Calculated properties

* yttrium disulfide [C2/m, monoclinic]: WC E_f -1.83 eV/atom
* VPbO2 [R-3m, rhombohedral]: DFT-PBEsol E_f -1.61 eV/atom
* C7Cl5N [Pc, monoclinic]: r2SCAN+D3(BJ) E_f 0.07 eV/atom
* Zn4BiSe2Cl [I4/mmm]: DFT-r2SCAN E_f -0.33 eV/atom
* Ta2Ni2GeSi [Pmc21, orthorhombic]: MACE-MPA-0 (machine-learned potential) E_f -0.57 eV/atom
* NbCoCu4 [F-43m]: DFT-PBEsol E_f 0.08 eV/atom
* TaNbAu8 [P4/m]: DFT (LDA) (remark: doubtful: it includes the strain energy of another functional's geometry) E_f -0.03 eV/atom
* Li5IrO4 [C2/m, monoclinic]: WC (remark: doubtful: it includes the strain energy of another functional's geometry) E_f -1.55 eV/atom
* gallium tantalate [P1, triclinic]: DFT-r2SCAN E_f -2.64 eV/atom
* C2H6Ca [P21/c, monoclinic]: rVV10 E_f -0.25 eV/atom
* C15 PuNi2 [Fd-3m]: DFT (LDA) E_f -0.39 eV/atom
* AgSnAs [C2, monoclinic]: PET-OMat-S (machine-learned potential) E_f 0.09 eV/atom